Within r2SCAN meta-GGA, Ti3ZnC2 [P63/mmc] is found to have a nearest neighbours (Ti–C) of 2.07 Å and a nearest neighbours (Ti–Zn) of 2.87 Å.

Pd5MgCa4 [P4/mmm] was studied in r2SCAN meta-GGA, where its nearest neighbours (Mg–Pd) equals 2.81 Å and its nearest neighbours (Ca–Pd) equals 3.01 Å.

Within r2SCAN+U, Cr3YBa2O8 [P4/mmm] is found to have a nearest neighbours (Cr–O) of 1.87 Å, a nearest neighbours (Y–O) of 2.41 Å and a nearest neighbours (Ba–O) of 2.72 Å.

Within r2SCAN meta-GGA, AmK2F7 [C2/c] is found to have a nearest neighbours (Am–F) of 2.13 Å and a nearest neighbours (K–F) of 2.65 Å.

C17H13NO4Ti [P21] was studied in r2SCAN+rVV10, where its nearest neighbours (H–C) equals 1.08 Å, its nearest neighbours (C–O) equals 1.23 Å, its nearest neighbours (N–C) equals 1.33 Å and its nearest neighbours (Ti–O) equals 2.13 Å.

Cu3Ni4V [I4/mmm] was studied in r2SCAN meta-GGA, where its nearest neighbours (Ni–Cu) equals 2.45 Å and its nearest neighbours (V–Ni) equals 2.45 Å.

Within r2SCAN+rVV10, ReK2OCl5 [Pnma] is found to have a nearest neighbours (Re–O) of 1.66 Å, a nearest neighbours (Re–Cl) of 2.37 Å and a nearest neighbours (K–Cl) of 3.17 Å.

Within r2SCAN+rVV10, LiNaBrCl [P63mc] is found to have a nearest neighbours (Li–Cl) of 2.25 Å, a nearest neighbours (Li–Br) of 2.59 Å and a nearest neighbours (Na–Cl) of 2.66 Å.

InAuLa4 [P21/m] was studied in r2SCAN meta-GGA, where its nearest neighbours (La–Au) equals 2.93 Å and its nearest neighbours (La–In) equals 3.33 Å.

Within r2SCAN meta-GGA, ScOF [Fddd] is found to have a nearest neighbours (Sc–F) of 2.07 Å and a nearest neighbours (Sc–O) of 2.09 Å.

IrNiSi2 [Pmc21] was studied in r2SCAN meta-GGA, where its nearest neighbours (Ni–Si) equals 2.30 Å and its nearest neighbours (Ir–Si) equals 2.37 Å.

Within r2SCAN+rVV10, In4Br7 [R-3m] is found to have a nearest neighbours (In–Br) of 2.50 Å.

IrCrTe [Amm2] was studied in r2SCAN+rVV10, where its nearest neighbours (Cr–Cr) equals 2.55 Å, its nearest neighbours (Cr–Ir) equals 2.57 Å and its nearest neighbours (Ir–Te) equals 2.62 Å.

Ba2Pt3AgIn4 [P-4m2] was studied in r2SCAN meta-GGA, where its nearest neighbours (Pt–In) equals 2.69 Å, its nearest neighbours (Ag–In) equals 2.76 Å and its nearest neighbours (Ba–Pt) equals 3.53 Å.

Within r2SCAN meta-GGA, La5AuGe3 [P-62m] is found to have a nearest neighbours (Au–Au) of 3.01 Å, a nearest neighbours (La–Au) of 3.08 Å, a nearest neighbours (La–Ge) of 3.13 Å and a nearest neighbours (La–La) of 3.17 Å.

AlNi4La2Ge3 [P-4m2] was studied in r2SCAN meta-GGA, where its nearest neighbours (Ni–Ge) equals 2.41 Å, its nearest neighbours (Ni–Al) equals 2.44 Å and its nearest neighbours (La–Ni) equals 3.18 Å.